Computed values

Q: What does GGA-PBEsol give for the (110) surface of beta-brass (CuZn) (space group Pm-3m) (6.2 Å film)?
A: The surface formation energy is 1.38 J/m^2.

Q: What does GGA-PBE give for the (0 0 1) face of NaCl-type caesium iodide (7.6 Å thick) (remark: doubtful: it includes the strain energy of another functional's geometry)?
A: The surface formation energy is 0.06 J/m^2.

Task: estimate the revPBE result for the (1 1 0) face of rock-salt calcium monotelluride (space group #225) (6.7 Å thick) (remark: doubtful: it includes the strain energy of another functional's geometry).
Answer: surface formation energy 0.56 J/m^2

Task: estimate the r²SCAN result for the (1 0 0) face of HfNb3N4 (space group #44) (4.5 Å thick) (remark: doubtful: it includes the strain energy of another functional's geometry).
Answer: surface formation energy 2.61 J/m^2

Task: estimate the GGA-PBE result for the (10-10) face of ZrAlN2 (space group #164) (5.2 Å thick).
Answer: surface formation energy 1.61 J/m^2

Q: What does GGA-PBE give for the (10-10) face of Zn3SSe2 (space group #186) (6.9 Å thick)?
A: The surface formation energy is 0.29 J/m^2.

Q: What does rSCAN give for the (10-10) face of Pt2Al3 (space group #164) (10.9 Å thick) (remark: doubtful: it includes the strain energy of another functional's geometry)?
A: The surface formation energy is 2.00 J/m^2.

Task: estimate the GGA-PBEsol result for the (0001) face of beta-germanium(IV) nitride (7.7 Å thick).
Answer: surface formation energy 2.17 J/m^2

Q: What does rigid-ion Morse (force field) give for the (1 0 0) face of zirconium orthosilicate (ZrSiO4) (space group #119) (7.5 Å thick)?
A: The surface formation energy is 1.66 J/m^2.

Q: What does PET-OMAD-S (machine-learned potential) give for the (1 0 0) face of tetragonal perovskite strontium hafnium oxide (5.8 Å thick)?
A: The surface formation energy is 1.15 J/m^2.

Task: estimate the LDA result for the (0 1 0) face of GaAl2P3 (space group #44) (5.8 Å thick).
Answer: surface formation energy 1.17 J/m^2

Q: What does GGA-PBE give for the (11-20) surface of BaSrNF (space group R3m) (5.8 Å film)?
A: The surface formation energy is 0.78 J/m^2.